We ran DFT-PBEsol on NbPd2Al (P4/mmm) and found that its average volume per atom is 15 Å3/atom.

When PbV2O6 (C2/m) is calculated with DFT-HSE06, the average volume per atom is 17 Å3/atom.